First-principles data

| crystal | case | theory | remark | result |
|---|---|---|---|---|
| IrAl(110)/O-terminated α-quartz SiO2(0001) coincidence interface with Ti substituted on Al sites | solute substitution for Al at a distance of 0.9 Å from the interface plane, one solute per 1.27 nm², 10:6 surface-cell coincidence, 0° rotation, strain on SiO2 1.4% and -0.6% | DFT (r2SCAN) | not checked against measurements; an idealized interface, with no sites tried inside the SiO2; the partner has distorted; the host has moments that may be an artifact | segregation energy from a substitutional site in bulk IrAl (negative if bound) -0.59 eV |
| substitutional Cl at the Ir site of the Σ5 (310)[001] symmetric tilt grain boundary in CsCl-type IrAl | Γ = 1/0.85 atoms/nm² | DFT (r2SCAN) | not checked against measurements | segregation energy from a substitutional site in bulk IrAl (negative if bound) (most stable site) -2.03 eV |